Simulation summary

When the MoN$_4$Sc$_3$(010) surface (space group P2/c) (12.4 Å film) is calculated with HSE, the calculated band gap is 0.30 eV.

When an isolated sheet of Fe$_2$Te (space group P$\bar{3}$m1) (1 layer) is calculated with rVV10, the net spin moment is 1.16 μB per atom.

When Ta on the Ti site (TaTi) in karrooite (MgO$_5$Ti$_2$) (space group Cmcm) (1 in 12) is calculated with r²SCAN, the substitution energy E$_{sub}$ is 1.10 eV.

When the GeLa$_4$Mg$_3$(110) surface (space group P4/mmm) (13.9 Å film) is calculated with GGA-PBEsol, the specific surface energy is 0.85 J/m2.

When the (010) surface of CoPt3Ni2 (space group Cmmm) (11.4 Å film) is calculated with WC (remark: doubtful: it includes the strain energy of another functional's geometry), the specific surface energy is 2.66 J/m2.

We ran GGA-PBEsol on a film with its surfaces parallel to the (11$\bar{2}$0) planes of CrFrSe$_2$ (about 8 Å thick (on the ordered crystal's own axes), with Cs for the outermost Fr) and found that its EA is 2.86 eV.

When the (100) surface of RbKSb2S4 (space group C2) (11.4 Å film) is calculated with TASK, the calculated minimum direct energy gap is 2.537 eV.

We ran r²SCAN on CdPb$_2$Se$_3$ (space group Immm) and found that its atomic volume is 27.3 Å^3/atom.

We ran PET-OMat-S (machine-learned potential) on the (11-20) surface of Ti4C2AsP (space group P-6m2) (6.3 Å film) and found that its specific surface energy is 2.15 J/m2.

We ran HISS on the Au$_2$CaIn$_2$(100) surface (space group I4/mmm) (8.6 Å film) and found that its calculated band gap is 0.00 eV.

When the CoGaRuV(110) surface (space group F$\bar{4}$3m) (6.2 Å film) is calculated with GGA-PBEsol (remark: doubtful), the net spin moment is 0.00 μB per atom.

When the I$_3$Tl(001) surface (space group Pnma) (14.4 Å film) is calculated with optPBE-vdW, the VBM depth below vacuum is 6.33 eV.